First-principles data

## Au2La(10-11) surface (space group P6/mmm), 10.8 Å slab
GGA-PBEsol results
D(E) averaged from about 0.2 eV below to about 0.2 eV above EF: 0.786 states/eV per atom

## Li3LaCSe (space group P3m1), (11-20) surface, 10.1 Å film
GGA-PBE results
CBM depth below vacuum: 1.93 eV

## NaC (space group I41/acd), (110) surface, 4.8 Å film
HSE06@PBE results
calculated electronic band gap: 4.78 eV

## caesium metaarsenite (CsAsO2) (space group Pbcm)
GGA-PBEsol results
calculated electronic band gap: 3.73 eV

## SnGeSeTe (space group R3m), (11-20) surface, 4.2 Å film
r2SCAN+rVV10 results
remark: doubtful: it includes the strain energy of another functional's geometry
surface energy γ: 0.30 J/m2

## Na2Se2Zn (space group Ibam), substitutional nitrogen on the selenium site (N_Se), 25% N substitution
PBE+D4 results
net spin magnetisation per cell: 1 μ_B
highest spin moment of any atom: 0.871 μ_B

## Ru2SSb2Te(001) surface (space group P21), 6.0 Å slab
PET-OMat-S (machine-learned potential) results
surface energy γ: 1.34 J/m2

## ordered Sn0.5Ge0.5Te(110) surface (space group P4/mmm), 15.3 Å slab
GGA-PBEsol results
average nearest-neighbor distance ⟨dNN⟩: 2.912 Å
vertical distance between the film's topmost and bottommost nuclei: 12.33 Å
shortest interatomic distance d_min: 2.760 Å

## ordered In0.5Al0.5N (space group I-42d), neutral nitrogen vacancy (V_N), supercell of 32 atoms
GGA-PBEsol results
maximum displacement of a host atom from its unrelaxed position: 0.195 Å

## ordered Ga0.25Al0.75N(010) surface (space group Cm), 7.8 Å slab
GGA-PBE results
CBM depth below vacuum: 3.22 eV

## Cu3Se2(100) surface (space group P-421m), 6.2 Å slab
MACE-MPA-0 (machine-learned potential) results
surface energy γ: 0.85 J/m2

## ordered Hf0.5Zr0.5N(11-20) surface (space group P-6m2), 9.4 Å slab
GGA-PBEsol results
surface energy γ: 2.81 J/m2